Calculated properties

| formula | space group | case | method | average DOS within approximately ±0.4 eV of the Fermi level [states/eV per atom] |
|---|---|---|---|---|
| CaTiSb2 | R-3m | Nb substituting for Ti, 1 in 7 | r²SCAN+SOC | 0.456 |
| YScHf<sub>2</sub>P<sub>4</sub> | P2/m | - | DFT-PBEsol | 0.330 |